Calculated properties

Crystal	Symmetry	System	Theory	ΔH_f [eV/atom]
As3 Ga2 Sb1	P3m1	-	r2SCAN+rVV10	-0.28
P3O7	Pnma	-	r2SCAN+rVV10	-2.11
Ba2 S5 Zn1 Zr1	P-1	-	r2SCAN	-1.91
ZnSnSiO5	P-1	-	r2SCAN+rVV10	-2.27
Ag1 Ca1 F5 Sr1	P2_1/c	-	r2SCAN	-3.41
CuNbCO5	C2/c	-	r2SCAN+rVV10	-1.85
Hf1 Se3 Ti1	Pnma	no spin	r2SCAN+rVV10	-1.42
Bi1 Gd1 O3	P6_3cm	-	r2SCAN	-2.39
Ge1 O3 Sr2	P6_3cm	-	r2SCAN	-2.28
O8 Rh3 W1	Immm	-	r2SCAN	-1.38
La2 Sb1 Sn1	Cmcm	-	r2SCAN+rVV10	-1.22
Ta2ON2	Cmc21	-	r2SCAN+rVV10	-1.89
Hf3 N5 Sc1	P-1	-	r2SCAN	-1.87
La2 O4 Zn1	P4/nmm	-	r2SCAN	-3.05
As1 Ga5 Sc1	P2_1/c	-	r2SCAN	-0.39
B1 Ni1 Sb2	Cmmm	-	r2SCAN+rVV10	0.11
Cu3 Li1 O6 Ti2	C2/m	-	r2SCAN	-2.16
Al1 As3 Ca3	P6_3/m	-	r2SCAN	-1.17
CaZnSnN2	R3m	-	r2SCAN	-0.47
Ca21Bi8Br18	Fm-3m	-	HSEsol	-1.72
MgBeW2N4	R3m	-	r2SCAN	-0.95
C1 In1	F-43m	-	r2SCAN+rVV10	1.33
O6 Sc3 Tm1	Pcca	-	r2SCAN	-3.88
Co2 Fe2 Ge1 Sn1 Ti2	P-4m2	-	r2SCAN	-0.29